Computed values

With HSE06 on r2SCAN geometries, we obtain for an O atom (neighbours Ga at 1.91 Å (which has 4 O), In at 2.05 Å (4 O), In at 2.19 Å (5 O); 3.4 Å from the defect) at an O vacancy with one H 3.4 Å away (charge 0; as H on metal; the missing O was bonded to 3 In and 1 Ga; the metals nearest to the vacant site are In at 1.6 Å, Ga at 2.2 Å, In at 2.3 Å, In at 3.3 Å and Ga at 3.6 Å) in a-In-Ga-O (cation ratio In:Ga = 1:1) (remark: a learned potential made the glass; this form is never the stable one in HSE06) a s-orbital spin population in the atom's PAW sphere of 0.005 electrons and a p component of the local spin magnetization in the PAW sphere of 0.056 electrons.
With HSE06 on r2SCAN geometries, we obtain for a Zn atom (neighbours O at 1.95, 1.96, 1.99 and 2.05 Å; nearest metal Zn at 2.82 Å; 4.84 Å from the defect) at an O vacancy with one H 3.3 Å away (charge 0; as H on metal; the missing O was bonded to 4 Zn; the metals nearest to the vacant site are In at 1.8 Å, Zn at 2.0 Å, Zn at 2.1 Å, In at 2.5 Å and Zn at 3.4 Å) in a-In-Zn-O (cation ratio In:Zn = 1:5) (remark: a learned potential made the glass; it may ionize in a larger cell; this form is never the stable one in HSE06) a s-orbital spin population in the atom's PAW sphere of 0.003 electrons, a p component of the local spin magnetization in the PAW sphere of 0.003 electrons and a net spin of d character in the atom's projector augmented-wave sphere of 0.001 electrons.